Calculated properties

According to LAK on r2SCAN geometries, an In atom (bonded to 6 O; 3.90 Å from the defect) (the higher in coupling of 2 such) at an O vacancy holding one H (charge -1; as H on metal; the missing O was bonded to 1 In, 1 Ga and 1 Zn; nearest metals In at 1.7 Å, Ga at 1.8 Å, Zn at 2.1 Å, Zn at 2.8 Å and Ga at 3.1 Å) in melt-quenched amorphous InGaZnO4 (quench rate 3 K/ps) (remark: such values missed their lab check, which had only other elements; a learned potential made the glass; metals trap two of the electrons, and in HSE06 such forms are almost never as stable as charge +1) has a quadrupole coupling C_Q of ¹¹⁵In of 220 MHz.
At the HSE06 on r2SCAN geometries level, an In atom (bonded to 6 O; to 5 O without the defect; 2.92 Å from the defect) at interstitial H (charge -1; as a hydroxyl; nearest metals Ga at 2.7 Å, Zn at 2.7 Å, In at 2.9 Å, In at 2.9 Å and In at 3.1 Å) in amorphous mixed oxide of indium, gallium and zinc in the atomic proportions 2:2:1 (remark: such values missed their lab check, which had only other elements; a learned potential made the glass; metals trap two of the electrons, and in HSE06 such forms are almost never as stable as charge +1) shows a quadrupole coupling C_Q of ¹¹⁵In of -246 MHz.
According to LAK on r2SCAN geometries, an In atom (bonded to 6 O; 3.86 Å from the defect) at interstitial H (charge +1; as a hydroxyl; nearest metals In at 2.5 Å, In at 2.7 Å, In at 2.7 Å, In at 2.9 Å and In at 3.0 Å) in amorphous In-Ga-O with In:Ga = 3:1 (remark: such values missed their lab check, which had only other elements; a learned potential made the glass; includes a lasting rearrangement of the glass) has a quadrupole coupling C_Q of ¹¹⁵In of -134 MHz.
At the r²SCAN level, an In atom (bonded to 6 O; 3.44 Å from the defect) at an O vacancy holding one H (charge -1; as H on metal; the missing O was bonded to 1 In, 1 Ga and 1 Zn; nearest metals In at 2.2 Å, In at 2.6 Å, Ga at 3.3 Å, Zn at 3.6 Å and Ga at 3.8 Å) in amorphous mixed oxide of indium, gallium and zinc in the atomic proportions 2:1:1 (remark: such values missed their lab check, which had only other elements; a learned potential made the glass; it may ionize in a larger cell; metals trap two of the electrons, and in HSE06 such forms are almost never as stable as charge +1; includes a lasting rearrangement of the glass) shows a quadrupole coupling C_Q of ¹¹⁵In of -137 MHz and a field-gradient asymmetry η of 0.46.
According to LAK on r2SCAN geometries, an In atom (bonded to 6 O; 2.66 Å from the defect) at interstitial H (charge +1; as a hydroxyl; nearest metals Zn at 2.5 Å, In at 2.5 Å, In at 2.7 Å, In at 2.7 Å and In at 2.8 Å) in amorphous In-Zn-O with In:Zn = 1:2 (remark: such values missed their lab check, which had only other elements; a learned potential made the glass) has a quadrupole coupling C_Q of ¹¹⁵In of -114 MHz.
According to r2SCAN with semicore states, an In atom (bonded to 6 O at 2.06 to 2.29 Å) in amorphous mixed oxide of indium, gallium and zinc in the atomic proportions 5:1:3 (defect-free, melt-quenched sample 4) (remark: such values missed their lab check, which had only other elements; a learned potential made the glass; the sign means little, as η is near 1) has a quadrupole coupling C_Q of ¹¹⁵In of -182 MHz.
At the LAK on r2SCAN geometries level, an In atom (bonded to 4 O; to 5 O without the defect; 2.70 Å from the defect) at an O vacancy (charge 0; the missing O was bonded to 3 In and 1 Zn; nearest metals In at 1.7 Å, In at 2.1 Å, Zn at 2.4 Å, In at 2.7 Å and Zn at 3.1 Å) in amorphous mixed oxide of indium, gallium and zinc in the atomic proportions 4:2:3 (remark: such values missed their lab check, which had only other elements; a learned potential made the glass; it may ionize in a larger cell; the sign means little, as η is near 1) shows a quadrupole coupling C_Q of ¹¹⁵In of -81 MHz.
According to HSE06 on r2SCAN geometries, an In atom (bonded to 6 O at 2.07 to 2.41 Å) in amorphous mixed oxide of indium, gallium and zinc in the atomic proportions 3:2:1 (defect-free, melt-quenched sample 2) (remark: such values missed their lab check, which had only other elements; a learned potential made the glass) has a quadrupole coupling C_Q of ¹¹⁵In of 286 MHz.
According to HSE06 on r2SCAN geometries, an In atom (bonded to 5 O; 3.22 Å from the defect) at interstitial H (charge -1; as a hydroxyl; nearest metals In at 2.6 Å, In at 2.6 Å, In at 2.8 Å, In at 2.9 Å and In at 3.0 Å) in amorphous In2O3 (remark: such values missed their lab check, which had only other elements; a learned potential made the glass; it may ionize in a larger cell; metals trap two of the electrons, and in HSE06 such forms are almost never as stable as charge +1; includes a lasting rearrangement of the glass) has a quadrupole coupling C_Q of ¹¹⁵In of 301 MHz.
According to LAK on r2SCAN geometries, an In atom (bonded to 6 O; 2.60 Å from the defect) at interstitial H (charge +1; as a hydroxyl; nearest metals In at 2.6 Å, In at 2.6 Å, In at 2.8 Å, In at 2.9 Å and In at 3.1 Å) in amorphous mixed oxide of indium, gallium and zinc in the atomic proportions 3:1:1 (remark: such values missed their lab check, which had only other elements; a learned potential made the glass) has a quadrupole coupling C_Q of ¹¹⁵In of 140 MHz.
According to LAK on r2SCAN geometries, an In atom (bonded to 4 O; to 5 O without the defect; 3.84 Å from the defect) at an O vacancy (charge +2; the missing O was bonded to 3 In; nearest metals In at 1.9 Å, In at 2.2 Å, In at 2.6 Å, In at 3.5 Å and In at 3.7 Å) in amorphous mixed oxide of indium, gallium and zinc in the atomic proportions 10:1:1 (remark: such values missed their lab check, which had only other elements; a learned potential made the glass; the structure isn't a minimum in HSE06; includes a lasting rearrangement of the glass) has a quadrupole coupling C_Q of ¹¹⁵In of -292 MHz.
According to LAK on r2SCAN geometries, an In atom (bonded to 6 O; 3.39 Å from the defect) at interstitial H (charge -1; as a hydroxyl; nearest metals Ga at 2.4 Å, In at 2.6 Å, Ga at 2.9 Å, Ga at 3.0 Å and Ga at 3.1 Å) in amorphous In-Ga-O with In:Ga = 1:1 (remark: such values missed their lab check, which had only other elements; a learned potential made the glass; metals trap two of the electrons, and in HSE06 such forms are almost never as stable as charge +1; includes a lasting rearrangement of the glass) has a quadrupole coupling C_Q of ¹¹⁵In of -183 MHz.
At the LAK on r2SCAN geometries level, an In atom (bonded to 5 O at 2.04 to 2.36 Å) in amorphous mixed oxide of indium, gallium and zinc in the atomic proportions 2:1:2 (defect-free, melt-quenched sample 3) (remark: such values missed their lab check, which had only other elements; a learned potential made the glass) shows a quadrupole coupling C_Q of ¹¹⁵In of -191 MHz.
According to r²SCAN, an In atom (bonded to 5 O at 2.02 to 2.24 Å) in amorphous In-Ga-Zn oxide (In:Ga:Zn = 3:1:2) (defect-free, quenched sample 4) (remark: such values missed their lab check, which had only other elements; a learned potential made the glass) has a quadrupole coupling C_Q of ¹¹⁵In of -106 MHz and a field-gradient asymmetry η of 0.33.
According to HSE06 on r2SCAN geometries, an In atom (bonded to 5 O; 2.78 Å from the defect) at interstitial H (charge -1; as a hydroxyl; nearest metals Zn at 2.2 Å, Ga at 2.5 Å, Ga at 2.7 Å, In at 2.8 Å and Ga at 3.0 Å) in amorphous mixed oxide of indium, gallium and zinc in the atomic proportions 1:3:2 (remark: such values missed their lab check, which had only other elements; a learned potential made the glass; it may ionize in a larger cell; metals trap two of the electrons, and in HSE06 such forms are almost never as stable as charge +1; includes a lasting rearrangement of the glass) has a quadrupole coupling C_Q of ¹¹⁵In of 206 MHz.
According to LAK on r2SCAN geometries, an In atom (bonded to 5 O and 1 H; to 5 O without the defect; 2.04 Å from the defect) at interstitial H (charge -1; as H on metal; nearest metals Zn at 1.7 Å, In at 2.0 Å, Zn at 2.4 Å, Zn at 3.1 Å and Ga at 3.3 Å) in amorphous In-Ga-Zn oxide (In:Ga:Zn = 1:1:4) (remark: such values missed their lab check, which had only other elements; a learned potential made the glass; usually not the lowest form at this charge; the sign means little, as η is near 1) has a quadrupole coupling C_Q of ¹¹⁵In of 128 MHz.
According to HSE06 on r2SCAN geometries, an In atom (bonded to 6 O; 3.72 Å from the defect) at an O vacancy holding one H (charge +1; as H on metal; the missing O was bonded to 4 Zn; nearest metals Zn at 1.7 Å, Zn at 2.0 Å, Zn at 2.4 Å, Zn at 2.6 Å and Zn at 3.4 Å) in amorphous In-Zn-O with In:Zn = 1:3 (remark: such values missed their lab check, which had only other elements; a learned potential made the glass; includes a lasting rearrangement of the glass) has a quadrupole coupling C_Q of ¹¹⁵In of -135 MHz.